Simulation summary

Task: estimate the DFT (r2SCAN) result for Mn3TiN4 (Pm-3m, no. 221) (remark: the magnetic order is undecided).
Answer: net moment 0.43 μB/atom

Task: estimate the DFT (r2SCAN) result for HfGe (P6_3/mmc, no. 194).
Answer: net moment 0.00 μB/atom

Task: estimate the DFT (r2SCAN) result for NaGdCu8Mg2Si4Te4Se12 (Pm, no. 6) (remark: the magnetic order is undecided).
Answer: net moment 0.22 μB/atom

Q: What does r²SCAN+rVV10 give for C7N2S2F5 (C2/c, no. 15)?
A: The net moment is 0.00 μB/atom.

Task: estimate the DFT (r2SCAN) result for Y3Ni7B2 (Cmmm, no. 65).
Answer: net moment 0.00 μB/atom

Q: What does DFT (r2SCAN) give for RuIr3O8 (Immm, no. 71)?
A: The net moment is 0.04 μB/atom.

Q: What does DFT (r2SCAN) give for BiIn2O3F3 (P-1, no. 2)?
A: The net moment is 0.00 μB/atom.

Q: What does optB86b-vdW give for Sn2Ge2Te2SeS (Pmc2_1, no. 26)?
A: The net moment is 0.00 μB/atom.